Compound	Space group	Case	Method	Calculated band gap [eV]
Ba2TiSe4	-	(100) film, about 7 Å thick (on the ordered crystal's own axes), with S for the outermost Se	HSE06 hybrid DFT	0.50
AgIn2AsSe2	I-4m2	-	HISS+SOC	0.80